Within r2SCAN+rVV10, KCa4Co8GaGe7 (I4mm) is found to have an area-normalized exfoliation energy of 31.7 meV/Å² and an exfoliation energy excluding the vdW contribution of 22.2 meV/Å². Mg7O6(OH)F (P-3m1) was studied in r2SCAN+rVV10, where its net magnetization equals 0.00 Bohr magnetons per atom. Within r²SCAN, trigonal NaHf4Zr2Al6C9Bi2 (#164) is found to have a net magnetization of 0.00 Bohr magnetons per atom. Y4Cu33 (P-3m1) was studied in r²SCAN, where its formation energy equals -0.11 eV atom⁻¹. Within r²SCAN, monoclinic Na2BiCu4O8 (#14) is found to have a shear modulus of elasticity of 27 GPa and a Young's modulus E of 73 GPa. hexagonal dirubidium disulfide (#189) was studied in r2SCAN+rVV10, where its D_calc equals 2.88 g/cm3, its E_compound − E_competing phases equals -33 meV atom⁻¹ and its cohesive energy per atom equals 3.06 eV atom⁻¹. Measurements on Rb2S2 (phase not stated) find a density of 2.79 g/cm³. Within r²SCAN, skutterudite CoAs3 (Im-3) is found to have a K0 of 124 GPa. When it is measured, the bulk modulus is 101 GPa (skutterudite). Within r²SCAN, the (111) cubic Ta3Al3C surface (#227) is found to have a DFT-r2SCAN CO adsorption energy of -2.28 eV.